Calculated properties

Formula	Space group	System	Method	Remark	Electron effective mass [electron masses]
β-sodium disulfide	P6_3/mmc	ε_biax = +3% in the (0001) plane	PBE+D3(BJ)	-	0.64
SrCu2S2	I4/mmm	-	AM05	-	0.26
SnSi2C3	P3m1	-	WC	-	0.31
defect chalcopyrite CdGa2Te4	I-4	-	DFT (LDA)	-	0.29
Ba2ZnH6	I4/mmm	-	WC	-	0.40
InAl4BN6	P3m1	-	DFT-PBE	-	0.49
Bi2InGaO6	P-6m2	-	DFT-PBEsol	-	0.38
lithium indium selenide	Pna2_1	ε_biax = -3% in the (010) plane	r2SCAN+rVV10	-	0.25
Sr2ZrPbO6	Fm-3m	-	DFT-r2SCAN	-	0.38
Sn3S2Se	C2/m	+2% strain applied along the [001] axis	rSCAN	-	0.22
Lu2PCl2Br	P2/m	-	rev-vdW-DF2	-	0.82
AlGa5P6	Cm	-	DFT-r2SCAN	doubtful	0.35
PbHgZnTe3	P3m1	-	PBE+D3	-	0.12
Bi2O2S	I4/mmm	-	DFT-PBEsol	-	0.18
HfTi2SiO8	Pmmm	-	DFT-r2SCAN	-	1.01
X1-lutetium oxyorthosilicate	-	ε_biax = -2.25% in the (001) plane	DFT-PBE	-	0.53